DFT results

Crystal & Space group & System & Method & Average DOS within approximately ±0.4 eV of the Fermi level [states/eV per atom] \\
\hline
CaCu2Zn2 & I4/mmm & neutral Ca vacancy, 25-atom cell & DFT-PBEsol & 0.419 \\
Hf3Mo2Pd & Cmmm & neutral Mo-on-Pd antisite, 24-atom cell & r2SCAN+D3(BJ)-ATM & 1.043 \\
B2 RuAl & Pm-3m & point defect Hf_Al, on 1 of 16 sublattice sites & DFT-r2SCAN & 0.721 \\
orthorhombic Cu3SbSe4 & Pmn2_1 & point defect P_Se (site 1 of 3), on 1 of 16 sublattice sites & r2SCAN+SOC & 0.338 \\